According to PBE-D3(BJ), STF-type SiO2 at 330 K and 1.5 bar has an energy above the quartz form of 10.8 kJ/mol per T.